Within HSE06 ΔSCF on r2SCAN+rVV10 geometries, a surface Si atom (bonded to H and 2 Si, and to Cl of the adsorbate; 0.1 Å above the adsorbate-free surface's top heavy atom) beside reacted ClF3 (split into Cl (on Si) and 3 × F (on Si)) on Si(100)-(2×1), with one H on each dimer atom (coverage 0.85 per nm²) (remark: other products may be lower) is found to have a core-level Si 2p3/2 binding energy (from the vacuum level of the adsorbate-free surface, calibrated to one measured line) of 105.01 eV and a core-level Si 2p3/2 binding-energy shift (relative to the substrate's own line) of 1.10 eV.
A surface Si atom (bonded to 3 O, and to F of the adsorbate; 1.5 Å below the adsorbate-free surface's top heavy atom) beside reacted F2 (split into 2 × F (on Si)) on dried amorphous SiO₂ surface with strained, exposed Si and a free OH density of 1.4 nm⁻² (adsorbed at a surface density of 0.69 × 10¹⁴ per cm²) was studied in r2SCAN ΔSCF on r2SCAN+rVV10 geometries (remark: its lab check passed, but had no case like this; one small patch, and a learned potential made the glass; the surface is metastable, as it has a lower form; other products may be lower), where its core-level Si 2p3/2 binding energy (from the vacuum level of the adsorbate-free surface, calibrated to one measured line) equals 109.55 eV, its core-level Si 2p3/2 binding-energy shift (relative to the substrate's own line) equals 0.74 eV, its initial-state part of the Si 2p3/2 shift (relative to the substrate's own line) equals 0.45 eV and its final-state (screening) part of the Si 2p3/2 shift (relative to the substrate's own line) equals 0.29 eV.